{"formula": "PtMn3", "sg": "Pm-3m, #221", "xc": "RPA@PBEsol", "remark": "not the ground state; doubtful: it includes the strain energy of another functional's geometry", "formation energy per atom [eV/atom]": -0.09}